Computed values

Q: What does PBEsol give for tetragonal Sc-Rh-Pt-In compound ScRhPtIn (#119)?
A: The product of resistivity and electron mean free path, averaged over directions is 15.37 10⁻¹⁶ Ω m², the in-plane ρλ product is 52.76 10⁻¹⁶ Ω m², the (ρλ)_c is 6.360 10⁻¹⁶ Ω m², the Poisson's ratio (Hill) is 0.318, the polycrystalline longitudinal sound velocity is 4.749 km s⁻¹ and the transverse acoustic velocity vT in polycrystalline form is 2.452 km s⁻¹.

Task: estimate the HSE06 result for triclinic NiO2F2 (#2) (+2.4% strain along the [010] axis, no transverse cell relaxation).
Answer: computed band-gap energy 2.1 eV

Q: What does SevenNet-l3i5 (machine-learned potential) give for hexagonal NbNi6Ge (niobium nickel germanide) (#187) (remark: without LO-TO splitting)?
A: The ω_max(Γ) is 303 cm^-1.

Q: What does optPBE-vdW give for monoclinic PdGeS4 (#10) (external pressure of 8 GPa)?
A: The lowest zone-center optical phonon frequency (negative if imaginary) is 122.1 cm^-1.

Task: estimate the r²SCAN result for tetragonal La-Sc-Pt-Zn compound LaScPt2Zn (#119) (+3% isotropic strain within the (001) plane).
Answer: mean density of states in a window of roughly ±0.2 eV centred on EF 0.721 states/eV per atom, energy difference ΔE with respect to the unstrained lattice 13.71 meV/atom and average in-plane stress (tensile positive) 3.334 GPa

Task: estimate the HSE06 result for Ti3VC2Ge2 (P3m1).
Answer: lowest zone-center optical phonon frequency (negative if imaginary) 102.2 cm^-1

Q: What does r²SCAN give for trigonal Ba3TiSn2O9 (barium titanium tin oxide) (#164)?
A: The lowest zone-center optical phonon frequency (negative if imaginary) is 99.19 cm^-1, the mean phonon thermal conductivity κph at a temperature of 300 K is 6.854 W/(m·K), the κph(300 K) perpendicular to the c axis is 6.817 W/(m·K), the lattice thermal conductivity κL along c at room temperature is 6.926 W/(m·K) and the κl,avg (300 K, no isotope scattering) is 6.900 W/(m·K).

Task: estimate the HISS+SOC result for In3Au6Bi2Sb (P1).
Answer: computed band-gap energy 0.0 eV

Task: estimate the WC result for cubic CsAg3Br4 (cesium silver bromide) (#221).
Answer: electron band mass 0.21 m_e

Q: What does SOGGA give for orthorhombic Mg-Ru-Ga compound MgRuGa (#47)?
A: The bulk modulus B0 is 111 GPa.

Q: What does r²SCAN give for rhombohedral Hf2GaO (hafnium gallium oxide) (#160) (at the lattice parameters of Ti2GaO)?
A: The lowest zone-center optical phonon frequency (negative if imaginary) is 111.4 cm^-1.

Task: estimate the MS-B86bl result for tetragonal La-Ga compound LaGa4 (#139).
Answer: formation enthalpy -0.6 eV atom⁻¹